formula; case; method; remark; length of the shortest adsorbate-to-surface Si-Ru bond [Å]
SiH2 adsorbed on Ru(0001), with a full layer of H in fcc hollows; coverage 0.99 per nm², intact; rev-vdW-DF2; a bond of the surface opens; 2.37